Computed values

YTi₃N₄ (space group #221); PBEsol; density of states within about 0.2 eV of the Fermi level 0.422 states/eV per atom
W₂MoCrN₄ (space group #156); PET-OMat-S (machine-learned potential); elastic constant C44 165.4 GPa; Poisson's ratio (Hill average) 0.254; longitudinal speed of sound in a polycrystal 6.710 km/s; transverse speed of sound in a polycrystal 3.853 km/s; elastic Debye temperature 595.0 K
InGaAlP₃ (space group #44), -1.5% (001) biaxial strain; PBE0@PBE; computed smallest direct gap 2.862 eV
Ta₂VC₂Si (space group #107), with the lattice vectors of Ta₂NbC₂Si; r²SCAN; computed band gap 0.00 eV